First-principles data

Rh3Si (#140); MACE-MPA-0 (machine-learned potential); average volume per atom 13.7 Å³ per atom
Au4In3Sb (Cm); PBEsol; volumetric mass density 12.34 g/cc; mean nearest-neighbor separation 2.808 Å; a-axis length 8.072 Å; unit-cell parameter b 7.743 Å; lattice parameter c 6.011 Å; angle β between the conventional lattice vectors a and c 116.0 °
Na2SiTeO6 (R3), V substituting for Te, 1 in 4; r²SCAN+D3(BJ); calculated maximum gap around the Fermi energy 2.375 eV; calculated energy separation between the highest filled and lowest empty states 0.408 eV
CsYSnCl6 (#149), (11-20) surface, 7.2 Å slab; HSE06; valence band maximum below the vacuum level 7.31 eV
YPt3P (#107), (100) surface, 7.9 Å slab; HSE06; density of electronic states g(E) within roughly 0.2 eV on either side of the Fermi level 0.344 states/eV per atom
BaPtGe3 (#107), (100) surface, 6.8 Å slab; r2SCAN; mean nearest-neighbor separation 2.679 Å; geometric slab thickness excluding atomic radii 4.753 Å; smallest interatomic separation 2.444 Å
HfTiS2Se2 (#156), As dopant on a S site (site 2 of 4), 1 out of 12; rVV10; substitutional energy 2.59 eV
Na3LiBe4Sb4 (#107); PBEsol; hole effective mass mh* harmonically averaged over directions 0.238 mₑ; Voigt–Reuss–Hill shear modulus 18.13 GPa; Young's modulus E in the Hill approximation 46.04 GPa; maximum zone-centre vibrational frequency of the computational cell 475.2 1/cm; formation energy referenced to the P4/nmm phases of NaBeSb and LiBeSb 9.965 meV per atom; Poisson's ratio νH in the Hill approximation 0.270
W8Mo (I4/mmm), (110) surface, 20.0 Å film; HSE06; calculated bandgap 0.00 eV
MoCuRu3Ni3 (#25); vdW-DF2; density of electronic states g(E) within roughly 0.4 eV on either side of the Fermi level 1.176 states/eV per atom; formation energy referenced to the Pmm2 phases of MoRu4Ni3 and MoCu4Ni3 -28.13 meV per atom
Mo3MnAl2C2 (#156), (11-20) surface, 4.4 Å slab; r2SCAN; magnetic moment per atom 0.48 μB per atom
HfTi2TaS2Te5Se (Pm); mBEEF (remark: doubtful: it includes the strain energy of another functional's geometry); E_f -0.89 eV/atom
Nb2CN (#36), neutral N vacancy defect, 32-atom supercell, referenced to the pure elements; PET-MAD-S 1.6 (machine-learned potential); E_form 3.68 eV
Gd2S3-type Sc2O3, (100) surface, 8.4 Å slab; r2SCAN; surface energy γ 0.79 J m-2
Zr3S4Se2 (#164), vanadium dopant on a Zr site (next to 6 S), dopant: V, 16.7%; LDA; cell spin magnetic moment 1.019 μ_B; highest spin moment of any atom 1.289 μ_B
Ga2AlP2As (#156); evGW0@r²SCAN; calculated maximum gap around the Fermi energy 1.844 eV; calculated energy separation between the highest filled and lowest empty states 1.844 eV
HfFeIrGa (#216), (110) surface, 6.5 Å slab; MS0; magnetic moment per atom 0.44 μB per atom
Mg3RuPd2In3 (#189); rSCAN; density of electronic states g(E) within roughly 0.4 eV on either side of the Fermi level 0.396 states/eV per atom
thortveitite-type Ca2As2O7; HSE06; a-axis length 7.056 Å; unit-cell parameter b 9.357 Å; lattice parameter c 4.930 Å
CuGe2As3 (#44), (100) surface, 4.0 Å slab; LDA; calculated bandgap 0.38 eV
InNbO3, neutral Nb vacancy defect in a sheet, 30-atom supercell, referenced to the pure elements; PBEsol; E_form 7.26 eV
Cr3Pd7 (#12), (100) surface, 13.5 Å slab; r2SCAN (remark: not the ground state); electron work function 4.22 eV
Fr3K2AgSb2 (#166); PET-MAD-S 1.6 (machine-learned potential); E_f -0.49 eV/atom
Mo2S3Se (#26), atomically thin sheet, thickness of 3 layers; HSE06+D3; calculated smallest valence-to-conduction band gap at the same k-point 1.453 eV
Ba3GaO5 (#140), F dopant on an O site (14-fold site), 1 out of 20; r2SCAN; substitutional energy -4.18 eV
AgAuCuSn (#156), (11-20) surface, 8.4 Å slab; r²SCAN+D3(BJ) (remark: doubtful: it includes the strain energy of another functional's geometry); surface energy γ 1.06 J m-2
In4Ga4Se7Te (#6), Hg dopant on an In site (site 1 of 4), 1 out of 8; rVV10; calculated energy separation between the highest filled and lowest empty states 0.000 eV
CuNb2O6, (100) slab, thickness t ≈ 11 Å (ordered-cell indices); HISS (remark: not the ground state); magnetic moment per atom 0.11 μB per atom
TiHg (#123), (110) surface, 12.7 Å slab; MVS; magnetic moment per atom 0.67 μB per atom
MnCuGa (#194); SevenNet-0 (machine-learned potential); Voigt–Reuss–Hill shear modulus 38.42 GPa; Young's modulus E in the Hill approximation 100.1 GPa; elastic constant C11 152.1 GPa; elastic constant C12 71.65 GPa; elastic constant C13 38.39 GPa; elastic constant C33 159.8 GPa
V5Cr4Ni (#123), (110) surface, 8.2 Å slab; BLYP; electron work function 3.98 eV
YSc2Pd4Zn (#166); GAM; density of electronic states g(E) within roughly 0.4 eV on either side of the Fermi level 0.730 states/eV per atom